First-principles data

r2SCAN+rVV10 gives a full inhibitor layer of 1,2,4-triazole (bound by triazole → C2H3N3*) on clean (110) surface of molybdenum (in-plane cell area 1.54 nm², areal density of 2.6 molecules/nm²) a widest pinhole diameter upon removal of the most weakly adsorbed molecule of 5.6 angstrom, a fractional coverage based on van der Waals radii of 0.70, a diameter of the largest gap in the layer of 2.4 angstrom and a mean z_top of the molecules above the surface of 2.8 angstrom. B3LYP-D4/C-PCM gives the aqueous cleavage of the Sn-O bond of Sn(CH3)(OH)2-OSn(OH)2CH3 (a cluster model of a tin-oxo resist) by two HF (3 additional explicit water molecules, 1 M preassociated etchant, incoming ligand binds to the metal first) (remark: this method missed its lab check; the metal has fewer neighbors than in many solids, so may react far more easily than its film; the metal may hold too few waters; ωB97M-V's barriers on metals are below measured ones; forms with a further bridge, which can be much lower, were left out) a Gibbs free energy rise ΔG (25 °C, between the two barrier-defining points of ωB97M-V) of 39.3 kJ mol⁻¹. B2GP-PLYP-D3(BJ)//ωB97X-D3(BJ) gives the gas-phase dissociative electron attachment e⁻ + TaCl(NMe2) → Ta(NMe2) + Cl⁻ (remark: not checked against measurements; a ground state's spin is unsure; spin-contaminated) a 0 K thermochemical limit for the reaction of 1.54 eV. B2GP-PLYP-D3(BJ)//ωB97X-D3(BJ) gives gaseous TaO2F (name: fluorodioxotantalum) (remark: not checked against measurements; spin-contaminated) a first vertical ionization energy of 11.16 eV. HSE06//r2SCAN+rVV10 predicts that the reaction NH2(surface) + 1/2 F2(g) → F(surface) + 1/2 N2(g) + H2(g) on (0001)-oriented GaN with NH2 (θ = 0.75) and NH3 (θ = 0.25) on separate top Ga atoms, after F-for-NH2 substitution at an areal density of 1.0 × 10¹⁴ cm⁻² (1.05 nm² slab cell) (remark: not checked against measurements; the polar slab has an unscreened field) has an average reaction energy from zero to this coverage of -3.14 eV. optB88-vdW//rev-vdW-DF2 gives WBr5* → WBr4* + Br* on the Si-terminated tetragonal WSi2(112) surface (remark: the same calculation in rev-vdW-DF2 missed its lab check; the barrier may be too low, as DFT didn't follow the whole path) a reaction barrier measured from the adsorbed reactant of 0.09 eV and a transition-state energy relative to the gas-phase reactant of -3.29 eV. HISS predicts that N on O's site in amorphous InGaZnO4 of low density (5.24 g/cm³) (at an O site originally bonded to Ga at 1.82 Å, Zn at 1.90 Å, In at 2.11 Å, Fermi level at the conduction band minimum, against ½N2 and ½O2) (remark: a learned potential made the glass; not checked against measurements, and a related check on crystals missed; one site in one model) has an E^f (q = +1) of 6.83 eV. LAK predicts that Ag2Ge2Sr [I4/mmm] (after r2SCAN structural relaxation) has a ρ₀λ product along a (constant mean free path approximation) of 18.6 ×10⁻¹⁶ Ω m², a (ρ₀λ)_c, constant mean free path of 13.1 ×10⁻¹⁶ Ω m² and a ρλ product (constant mean free path, from the direction-averaged conductivity) of 16.3 ×10⁻¹⁶ Ω m². spin-polarized r2SCAN+rVV10 on geometries relaxed without spin gives a shorted capacitor of tetragonal (P4mm) KNbO3 (001) between SrO-ended SrRuO3(001) electrodes (17 cation planes thick, ending in NbO2, cubic perovskite SrRuO3 strained to fit the film, abrupt single-domain model) (remark: the same calculation in HSE06 missed its lab check; carriers spilled into the film in r2SCAN+rVV10, so barriers and fields reflect a pinned band edge, not the interface) an electron Schottky barrier height with polarization pointing away from the interface of 0.03 eV, an electron Schottky barrier height with polarization pointing toward the interface of -0.46 eV, an EF − EV at the interface that the polarisation points away from of 1.94 eV and a hole Schottky barrier height with polarization pointing toward the interface of 2.43 eV. HSE06 on r2SCAN+rVV10 geometries predicts that calcium and silicon co-doped AlN, hexagonal BN-like polymorph with planarity enforced, 8.33% and 8.33% of cation sites respectively (epitaxial constraint: wurtzite-phase (0001), biaxial strain -2%, single quasirandom configuration, Al40Ca4Si4N48) (remark: this method missed its lab check) has a calculated electronic band gap (counting any defect levels) of 4.3 eV. r2SCAN meta-GGA gives an In atom (bonded to 4 O; to 5 O without the defect; 3.45 Å from the defect) at an O vacancy holding two H (charge 0; as two H on metals; the missing O was bonded to 2 Ga and 1 Zn; nearest metals Ga at 1.9 Å, Zn at 1.9 Å, Ga at 2.2 Å, Ga at 2.8 Å and In at 3.6 Å) in amorphous mixed oxide of indium, gallium and zinc in the atomic proportions 2:1:1 (remark: not checked against measurements; a learned potential made the glass; includes a lasting rearrangement of the glass; with the core hole its sign may differ) an initial-state In 1s core-level binding energy shift relative to the In average in the defect-free film of 0.79 eV and an In 1s binding energy shift in the initial-state approximation, relative to the same atom without the defect of 0.33 eV. B2GP-PLYP-D3(BJ)//ωB97X-D3(BJ) gives the gas-phase dissociation AsHPh → AsH + Ph (remark: not checked against measurements) an energy required to break the bond at T = 0 K of 3.08 eV.